rhombohedral zinc scandium selenide ZnScSe2 (#166) was studied in SCAN, where its calculated band gap equals 0.00 eV.